First-principles data

Compound	Case	Theory	Remark	E_seg vs. substitutional solute in bulk W (E_seg < 0: segregation favored) [eV]
Si at the Σ11 symmetric tilt grain boundary of bcc W with boundary plane (113) and tilt axis [1-10]	replacing the most tightly squeezed tungsten atom, one solute atom for every 1.00 nm²	DFT (r2SCAN)	this method missed its lab check	-1.91